PET-MAD-S 1.6 (machine-learned potential) predicts that SnGeSi14 (Amm2) has an E_form of 0.04 eV atom⁻¹.